MgRuCuZn [Pmmm] by r²SCAN → average Bader volume of Mg 5.0 Å^3, average Bader volume of Ru 20.8 Å^3, average Bader volume of Cu 15.4 Å^3, average Bader volume of Zn 13.5 Å^3